Calculated properties

* tetragonal CsLiCdS2 (cesium lithium cadmium sulfide) (I-4m2): DFT-PBEsol volume 25 Å3/atom